Computed values

Calculations on MnCd₄S₅ (space group P3m1) with SevenNet-l3i5 (machine-learned potential) yield a lowest zone-center optical phonon frequency (negative if imaginary) of 15.79 1/cm.

With MACE-MPA-0 (machine-learned potential), we obtain for CoAg (space group P3̄m1) a lowest zone-center optical phonon frequency (negative if imaginary) of 43.78 1/cm.

With MACE-MPA-0+D3(BJ) (machine-learned potential), we obtain for CdCl2 (space group R-3m) (+1.5% shear strain between [1-100] and [0001]) a lowest zone-center optical phonon frequency (negative if imaginary) of 119.1 1/cm.

With PW91, we obtain for PtAl₂ (space group I4/mmm) ((001) biaxial strain, ε = -2%) a lowest zone-center optical phonon frequency (negative if imaginary) of 166.4 1/cm.

With MACE-MPA-0 (machine-learned potential), we obtain for PbCaRu₂O₆ (space group I4̄2m) a lowest zone-center optical phonon frequency (negative if imaginary) of -129.2 1/cm.

With PBE, we obtain for TaNbN2 (space group Imm2) a lowest zone-center optical phonon frequency (negative if imaginary) of 189.4 1/cm.

With MACE-MPA-0 (machine-learned potential), we obtain for ordered Ge₀.₂₅Si₀.₇₅ (space group C2) a lowest zone-center optical phonon frequency (negative if imaginary) of 87.20 1/cm.

Calculations on trigonal Se (space group P3121) (+3% biaxial strain in the (0001) plane, other dimensions held) with MACE-MPA-0+D3(BJ) (machine-learned potential) yield a lowest zone-center optical phonon frequency (negative if imaginary) of 72.70 1/cm.